Computed values

| Crystal | Symmetry | System | Functional | Remark | Result |
|---|---|---|---|---|---|
| SrIr4Ga2Ge4 | I-42m | - | SevenNet-0 (machine-learned potential) | - | shear modulus (Hill average) 29.02 GPa; Young's modulus (Hill average) 81.39 GPa; elastic constant C11 171.2 GPa; elastic constant C12 108.6 GPa; elastic constant C13 125.6 GPa; elastic constant C33 197.3 GPa |
| Mg$_{2}$Zn$_{3}$Al$_{2}$ | C2/m | (110)-oriented surface, 11.1 Å film | HSE06 | - | work function 3.62 eV |
| Rh5Ni | P4/mmm | (110) surface, 5.7 Å film | vdW-DF2 | doubtful: it includes the strain energy of another functional's geometry | surface energy 1.77 J/m2 |
| Ga4Al4Se7S | P3m1 | neutral Se vacancy (site 7 of 7), 48-atom cell | r²SCAN+D3(BJ) | - | mean outward shift of the defect site's first shell of neighbours -0.348 Å; largest shift of a host atom 0.351 Å |
| ZrV$_{2}$Te$_{6}$ | C2/m | - | LDA | - | density of states within about 0.2 eV of the Fermi level 0.784 states/eV per atom; spin polarisation near the Fermi level 56.21 %; largest spin moment on one atom 1.210 μB |
| Ag3TeS3F | R3m | - | PBEsol | - | energy of formation -0.28 eV/atom |
| Ca2TaPt3Ge4 | P-4m2 | neutral Pt vacancy (8-fold site), 30-atom cell, from the pure elements | PBEsol | - | defect formation energy 2.93 eV |
| PtNi$_{5}$Al$_{6}$ | P4/mmm | V$_{Ni}^{0}$ defect (site 3 of 3), 48-atom cell | PBEsol | - | density of states within about 0.4 eV of the Fermi level 0.414 states/eV per atom |